| compound | symmetry | system | functional | net magnetic moment [μB/atom] |
|---|---|---|---|---|
| ZrNi3Si2 | P6/mmm | - | HISS | 0.30 |
| V2AlZn5 | C222 | - | GGA-PBEsol | 0.56 |
| Mn₃Sn | No. 99 | - | WC | 0.00 |
| D019 WCo3 | P63/mmc | -1% biaxial strain in the (0001) plane | r2SCAN+rVV10 | 0.42 |